Calculations on the reaction C (second layer) + Si (top layer) → C (top layer) + Si (second layer) (direct exchange between the top two layers; the two bonded atoms swap places directly, with no adatom or vacancy to help) on H-covered Si(001)-2×1 (2.36 nm² cell) with HSE06-D3(BJ)//r2SCAN+rVV10 (remark: not checked against measurements; a spin crossing wasn't calculated; a structure isn't fully relaxed; its electronic state is in doubt) yield an Ea of 2.94 eV and an Ea,rev of 3.44 eV.
With HSE06-D3(BJ)//r2SCAN+rVV10 with a ωB97M-V cluster correction, we obtain for the reaction Cl* + H* → HCl(g) (recombinative desorption) at the two atoms of one dimer (Ge-Cl and Ge-H) on Si0.5Ge0.5(001)-(2×1) with H background coverage around the reaction site, fully strained to Si (−2.0%) (in-plane supercell area 2.36 nm²) (remark: r2SCAN+rVV10 missed its lab check on barriers; one random arrangement of the alloy) an Ea of 1.99 eV, a reverse activation energy from the adsorbed products of 0.14 eV and a maximum uphill energy along the full pathway through desorption, from any state to any later one of 2.15 eV.
Calculations on the etch step (*Si)(*SiH)2SiH + CF2(g) → (*SiH)2SiH-CF2-*Si (CF2 inserting into the Si-Si back bond) on Si(110) surface with each topmost Si atom bonded to one H atom (A_cell = 1.25 nm²) with rev-vdW-DF2//r2SCAN+rVV10 (remark: r2SCAN+rVV10 missed its lab check on barriers) yield an activation energy from the adsorbed state of 1.32 eV, a ΔE‡ measured from the separated reactants of 1.17 eV, an Ea,rev of 2.36 eV and an overall activation energy (maximum energy increase from any state to any subsequent state) of 1.32 eV.
Calculations on the reaction O-H* + (O)2InMe* → (O)3In* + CH4 (later ligand exchange; following O-H* + InMe3 → O-InMe2* + CH4 and then O-H* + O-InMe2* → (O)2InMe* + CH4; the grafted In is bonded to two O of the surface) on amorphous SiO2 with 4.1 OH per nm² (1.45 nm² cell) with ωB97M-V//r2SCAN+rVV10 with a CCSD(T) cluster correction (remark: r2SCAN+rVV10 missed its lab check on barriers; may be largely strain; one patch of a glass that a learned potential made) yield an energy barrier measured from the start of the path of 1.58 eV and a maximum uphill energy along the full pathway through desorption, from any state to any later one of 1.58 eV.
Calculations on the reaction N-H* + Hf(NEtMe)4 → N-Hf(NEtMe)3* + HNEtMe (Hf(NEtMe)4 = tetrakis(ethylmethylamido)hafnium) at a full inhibitor layer of acetic acid (bound by AcOH + NH2* → C2H3O2* + NH3; 4.3 per nm²), less one molecule per cell, on amorphous Si3N4, surface groups: 4.3 NH2/nm² + 4.3 NH/nm² (in-plane cell area 1.16 nm²) with HSE06-D3(BJ)//r2SCAN+rVV10 (remark: not checked against measurements; crowded by its periodic images; its edge-sharing tetrahedra may be unusually reactive; one patch of a glass that a learned potential made; the slab has a lower form) yield an activation barrier from the adsorbed state of 1.39 eV.
With optB88-vdW//r2SCAN+rVV10, we obtain for the reaction Mo(CO)6 → Mo(CO)5* + CO on amorphous HfO2 with 6.7 OH per nm² (1.19 nm² cell) (remark: r2SCAN+rVV10 missed its lab check on barriers; one patch of a glass that a learned potential made) an activation barrier from the adsorbed state of 1.09 eV and a transition-state energy referenced to the reactants at infinite separation of 0.26 eV.
With HSE06-D3(BJ)//r2SCAN+rVV10, we obtain for the ligand transfer F* + SiCl2(CH3)2 → Cl* + SiFCl(CH3)2, which hands Cl to a top Al atom (originally bonded to 3 O and 3 F) on F-terminated α-Al2O3(0001) (15.3 F/nm²) (1.37 nm² slab cell) (remark: r2SCAN+rVV10 missed its lab check on barriers; a surface atom is also pulled from its site) an activation energy from the adsorbed state of 2.97 eV, an energy of the TS referenced to the separated reactants of 2.54 eV and a reverse activation energy from the adsorbed products of 1.10 eV.